First-principles data

crystal; space group; method; bulk modulus B [GPa]
monoclinic V2MnO6; C2/c; r²SCAN+U; 54
cubic CuMg23Y6; Fm-3m; DFT (r2SCAN); 43
Ca2GeTe3; Immm; r²SCAN+rVV10; 45
tetragonal PtPdLaSi2; P4/nmm; DFT (r2SCAN); 143
hexagonal Zn12Au7Ca2; P-6; DFT (r2SCAN); 88
Hg3Te2Se; Imm2; r²SCAN+rVV10; 46
Nb5Ga3B; P63/mcm; DFT (r2SCAN); 185
monoclinic CuIrZr2; P21/m; DFT (r2SCAN); 152
tetragonal NbCu2EuSr2O8; I4/mcm; DFT (r2SCAN); 143
tetragonal Nb2TiAs; I-4; DFT (r2SCAN); 175
tetragonal Bi2YbO4I; P4/mmm; DFT (r2SCAN); 74
orthorhombic Ga3Ba2Si; Fmmm; DFT (r2SCAN); 47
tetragonal Co6Sc2B; I4/mmm; DFT (r2SCAN); 157
monoclinic CsMgCl3·6H2O; C2/c; DFT (r2SCAN); 18
Zr4Rh7Sn6; Im-3m; DFT (r2SCAN); 162
CrRuZn2; P4mm; DFT (r2SCAN); 147